β-RuP4 (P-1) / HSE06@PBE / calculated smallest direct gap 2.149 eV; vs experimental value: band gap 0.64 eV (h, triclinic, powder, 400 to 550 K, thermal gap, twice the resistivity activation energy, resistivity vs temperature)
NaOSY (P3m1, trigonal), (112̄0) surface plane, 8.5 Å film / HSE06@PBE / calculated smallest direct gap 4.090 eV